First-principles data

conversion of S(O)₂(OH)(OOH) and Ge(OH)(SiH₃)₃ to H₂SO₄ and Ge(OH)(SiH₃)₂(OSiH₃) in an aqueous medium, undissociated molecules at 1 mol/L in pure water, no explicit solvent / DLPNO-CCSD(T)/CBS//B3LYP-D4 plus ωB97M-V/SMD solvation (remark: checked against only a few measurements) / free energy of reaction ΔG_r (T = 25 °C): -466.7 kJ mol⁻¹
arsenic vacancy (V_As) close to the interface of gallium-terminated GaAs(001) with Al₂O₃, 7.6 Å into the GaAs from interface 1, the upper cation-terminated (001) face of GaAs against Al2O3, at a site bonded to 4 Ga / HSE06 (remark: one site in one model) / net magnetic moment (spin only) in charge state 0: 1 μ_B / nearest Ga–Ga spacing across the vacancy for q = 0: 2.89 Å / Hirshfeld spin on the main spin-bearing atom, Ga, q = 0: 0.32 μ_B
reactant complex for gas-phase oxidative addition of NH₃ to RuH₂(PF₃)₃ to give RuH₃(NH₂)(PF₃)₃, singlet / r2SCAN-D4//ωB97X-D3(BJ) (remark: not checked against measurements) / H − H(separated reactants) at 298 K: -138.7 kJ mol⁻¹
HfZrO4 [Pc], N on O's site next to N on O's site, polar orthorhombic phase, Hf and Zr in alternate (001) planes, charge +3, at a 3-fold site of O and a 4-fold site of O, C1 symmetry, atom: the other of the defect's two N, with 1 N, 1 Hf and 1 Zr as neighbours / r²SCAN / on-site IFC along the stiffest principal axis (rest of the lattice fixed): 93.4 eV/Å² / on-site force constant along the intermediate principal axis (all other atoms fixed): 16.5 eV/Å² / smallest eigenvalue of the on-site force-constant matrix with all other atoms held fixed: 5.19 eV/Å²
initially clean rutile GeO₂(110) with 0.9 adsorbed HF molecules per nm², reaction HF(g) → HF(surface, split or whole), 1.07 nm² cell / HSE06//r2SCAN+rVV10 (remark: not checked against measurements; sensitive to the slab's thickness) / ΔE_r averaged over coverage from 0 to this value: -1.63 eV
aluminum nitride (AlN), (Zn_{Al} + Zn_{Al}) complex, charge +1, spin 3/2, about Cs symmetry, nucleus: Zn with 4 N at 1.93 to 2.17 Å, part of the defect, 2.17 Å from the atom with the most spin, mean of 2 alike / DD-PBE0 on HSE06 geometries (remark: the isotropic part lacks core polarization) / isotropic part of the zinc-67 hyperfine coupling: -36.4 MHz / axial hyperfine parameter b(⁶⁷Zn) (where A∥ = a + 2b): -2.00 MHz
reaction Ti(CH3)Cl3* → Ti(CH2)Cl3* + H* on Al-terminated γ-TiAl(110) precovered with 6.6 C2H5 per nm², 1.37 nm² cell / harmonic transition-state theory on rev-vdW-DF2 (remark: this method missed its lab check on clean surfaces' barriers; the surface itself rearranges; the layer rearranges into a higher form than its reference, and a lower one may exist; may include a further rebuilding of the surface; may be too fast, as any rise to the separated fragments isn't counted) / decadic logarithm of the reactive sticking coefficient at 300 °C in the absence of blocking by the layer: -23.6
(O₂)_i in amorphous In–Ga–Zn–O (In:Ga:Zn = 1:2:1), mean over sites beside voids / DD-PBE0 + transition-state theory with r2SCAN prefactors (remark: a learned potential made the glass; not checked against measurements; it may sooner change its charge at most sites; a lower hop is often missed; one hop doesn't show how mobile it is) / log₁₀(k/s⁻¹) of the lowest-barrier O₂ migration hop at 100 °C, q = 0: -13.7 / log₁₀(k/s⁻¹) of the lowest-barrier O₂ migration hop at 250 °C, q = 0: -6.2 / log₁₀(k/s⁻¹) of the lowest-barrier O₂ migration hop at 400 °C, q = 0: -2.1
gaseous VH(NHMe)3, name: hydridotris(methylamido)vanadium / B2GP-PLYP-D3(BJ)//ωB97X-D3(BJ) (remark: not checked against measurements) / IP_vert: 6.43 eV / IE_ad: 5.78 eV / adiabatic electron affinity E_ea: 0.59 eV
Cp(ads) → cyclo[CCHCHCHCH](ads) + H(ads) on the Pt(111) surface / harmonic transition-state theory on optB88-vdW//rev-vdW-DF2 (remark: the same calculation in rev-vdW-DF2 missed its lab check on barriers) / lg(k_fwd/s⁻¹) at 200 °C: -0.5 / lg(k_fwd/s⁻¹) at 300 °C: 2.0 / lg(k_fwd/s⁻¹) at 400 °C: 3.7 / log10 k_b (s⁻¹ per site, unit coverages) at 300 °C: 8.1
α-cristobalite SiO₂(101) surface with 4.9 Cl atoms per nm², one impact of a neutral 25 eV Ar atom, incident along the normal, on a line that passes 1.52 Å from Cl 1.5 Å above the top and 1.48 Å from Si 0.5 Å below the top, slab at 0 K, at the moment of the greatest force on the projectile / r2SCAN+rVV10 on r2SCAN geometries (remark: not checked against measurements; one trajectory, not a mean) / E_pot relative to the resting slab plus the isolated projectile: 6.89 eV
ordered In₀.₂₅Al₀.₇₅P [P4̄3m], Ti_{Al}, an ordered alloy / r2SCAN with HSE06 band edges (remark: this method missed its lab check) / most positive stable charge: 1 e / lowest thermodynamically stable charge state: -1 e